First-principles data

| Formula | System | Functional | Remark | ¹⁷O quadrupolar coupling constant C_Q [MHz] |
|---|---|---|---|---|
| InGaZnO4 in the amorphous phase | O atom (bonded to 2 In, 1 Ga and 1 Zn; 3.59 Å from the defect) at an O vacancy (charge 0; the missing O was bonded to 3 In and 1 Zn; nearest metals In at 1.5 Å, In at 2.0 Å, In at 2.4 Å, Zn at 2.5 Å and Zn at 3.1 Å) | LAK on r²SCAN geometries | such values missed their lab check; a learned potential made the glass | -2.84 |